First-principles data

| Formula | Space group | Method | Remark | Formation enthalpy [eV/atom] |
|---|---|---|---|---|
| BiTaS4 | Pnna | DFT (r2SCAN) | doubtful: it includes the strain energy of another functional's geometry | -0.6 |